SiCl3⁻ + OCH2CF3 channel of dissociative attachment to SiCl3(OCH2CF3) in the gas phase by B2GP-PLYP-D3(BJ)//ωB97X-D3(BJ) (remark: not checked against measurements) -> thermochemical threshold energy at 0 K 2.18 eV
isolated neutral Mo–Os atom pair, lowest electronic state found by scalar-relativistic r2SCAN -> energy of the next electron configuration found above the lowest (0.35 Å apart) 0.63 eV, energy of the next electron configuration found above the lowest (0.4 Å apart) 0.24 eV, energy of the next electron configuration found above the lowest (0.45 Å apart) 0.37 eV, energy of the next electron configuration found above the lowest (0.5 Å apart) 0.32 eV, energy of the next electron configuration found above the lowest (0.6 Å apart) 0.09 eV, energy of the next electron configuration found above the lowest (0.7 Å apart) 0.56 eV
unsupported 8-cation-layer (101) slab cleaved from ferroelectric o-Hf0.5Zr0.5O2 (Pca21), polar axis c, Hf and Zr in alternate planes, with 3 H2O taken up on each face per 37 Å² cell by PBEsol on r2SCAN+rVV10 geometries (remark: not checked against measurements; it may have no barrier to the lower form; sensitive to the arrangement of H; only metastable) -> vacuum level at the polarization's positive face minus that at its negative face -2.63 eV
the aqueous equilibrium [Ti(OH)4(H2O)2] + C2H2O4 ⇌ [Ti(C2O4)(OH)2(H2O)2] + 2 H2O, ligand, in any protonation state: oxalate by PBE0-D3(BJ)/SMD//B3LYP-D4 with no outer waters (remark: not checked against measurements, and ωB97M-V/SMD's mean absolute error on binding constants is 8.1 log units) -> log10 of the equilibrium constant at 25 °C 14.3
gas-phase reaction RuO4 → RuO3 + O by a collision-limit estimate on ωB97M(2)//PBE0-D3(BJ) with Lindemann falloff (remark: not checked against measurements; the products need a change of spin) -> log10 of an upper bound on the rate constant in s⁻¹ (300 °C, in 100 Pa of N2) -20.3
ethylenediamine-assisted hydrolysis of the Si–N bond in the silicon nitride cluster model Si(NH2)3-N(SiH3)2 in aqueous solution, 3 further explicit waters, etchant at 1 mol/L, associative path by r2SCAN-D4/SMD//B3LYP-D4 (remark: this method missed its lab check; the change with temperature is unreliable; probably overstates the barrier, as another protonated group would leave first; ωB97M-V's Si-N barriers are far below those from measured etch rates) -> log10 of the Eyring rate per bond in s⁻¹ (80 °C, 1 mol/L of etchant) 1.3
interstitial O at the Σ3 (112)[1-10] symmetric tilt grain boundary in L12 Al3Sc, one solute atom per 1.64 nm² by RPBE (remark: not checked against measurements; the cut leaves faces that lie above the crystal's plain ones) -> Rice-Wang change in the work of separation per solute atom (negative if embrittling) (solute at its most stable site on either fracture surface) -0.46 eV
rhombohedral SnP3 (tin triphosphide) [R-3m], r2SCAN structure by r2SCAN+SOC -> mean Fermi velocity 7.57 ×10⁵ m/s
amorphous In-Ga-Zn oxide (In:Ga:Zn = 2:3:1), O atom (bonded to 2 Ga and 1 Zn; 2.98 Å from the defect) at an O vacancy holding two H (charge 0; as two H on metals; the missing O was bonded to 1 In and 2 Ga; nearest metals Ga at 1.8 Å, In at 2.1 Å, Ga at 2.5 Å, Zn at 3.3 Å and Ga at 3.4 Å) by r2SCAN (remark: such values missed their lab check; a learned potential made the glass) -> quadrupole coupling C_Q of ¹⁷O 5.46 MHz, field-gradient asymmetry η 0.47
CH3N(C)CH* → CH3NC* + CH* on Ni(111) by harmonic transition-state theory on optB88-vdW//rev-vdW-DF2 (remark: the same calculation in rev-vdW-DF2 missed its lab check on barriers) -> log10 of the forward rate constant in s⁻¹ (200 °C) 9.0, log10 of the forward rate constant in s⁻¹ (300 °C) 9.8, log10 of the forward rate constant in s⁻¹ (400 °C) 10.3, log10 of the backward rate constant in s⁻¹ (300 °C, per site at unit coverages) 0.3
hydroxylated hexagonal La2O3(0001), with 10.0 OH per nm², full inhibitor layer of butanethiol (bound by BuSH + OH* → C4H9S* + H2O), 1.20 nm² cell, 5.8 molecules per nm² by r2SCAN+rVV10 (remark: the slab has a lower form) -> mean length of the S-La bonds to the surface 3.07 Å, mean Bader charge of a molecule's largest adsorbed fragment -0.68 e, change in the cell's dipole moment from the uninhibited surface (positive if its positive end points outward) -0.75 e Å
the reaction TiCl4* + SiI3* → TiCl3* + SiClI3* on Si-terminated C54-TiSi2(111) by harmonic transition-state theory on RPBE//rev-vdW-DF2 (remark: further bonds break past the saddle) -> log10 of the forward rate constant in s⁻¹ (200 °C, per site at unit coverages) 2.9, log10 of the forward rate constant in s⁻¹ (300 °C, per site at unit coverages) 4.6, log10 of the forward rate constant in s⁻¹ (400 °C, per site at unit coverages) 5.8, log10 of the backward rate constant in s⁻¹ (300 °C, per site at unit coverages) 7.0